Calculated properties

Within LAK on r2SCAN geometries, an H atom (neighbours Zn at 1.80 Å (which has 3 O), In at 1.95 Å (5 O), Zn at 2.07 Å (3 O); nearest O at 2.66 and 2.77 Å; H at 2.17 Å) at an O vacancy holding two H (charge +1; as two H on metals; the missing O was bonded to 1 In and 3 Zn; nearest metals Zn at 1.8 Å, In at 2.0 Å, Zn at 2.1 Å, Zn at 3.0 Å and Zn at 3.1 Å) in a-InGaZnO4 at a low density of 4.75 g/cm³ (remark: a learned potential made the glass; the structure isn't a minimum in HSE06; this form is never the stable one in HSE06) is found to have a site-projected s spin magnetisation (PAW sphere) of 0.046 electrons.

Within r²SCAN, an O vacancy with one H inside, in amorphous GaZnO (cation ratio Ga:Zn = 2:1) (q = 0, H–Ga = 1.66 and 1.79 Å, nearest O at 2.52 Å from H) (remark: a learned potential made the glass) is found to have a Bader charge on H of -0.43 e.

the bond scission of adsorbed CH2CHC(O)CHCHCHC that gives CH2CHC(O)CHCCHC* and H* on nickel (111) was studied in harmonic transition-state theory on r2SCAN+rVV10//rev-vdW-DF2 (remark: the same calculation in rev-vdW-DF2 missed its lab check on barriers), where its log10 of the reverse rate coefficient in s⁻¹ per surface site at 300 °C, for unit coverages of the reacting species equals 7.8.

Within ωB97M-V//ωB97X-D3(BJ), gaseous Zr(OMe) (name: methoxozirconium) (remark: not checked against measurements) is found to have a vertical IE of 6.05 eV, an IE_ad of 6.01 eV, a vertical first electron affinity of 0.20 eV, an adiabatic electron affinity (EA_a) of 0.33 eV and a vertical detachment energy of the anion of 0.44 eV.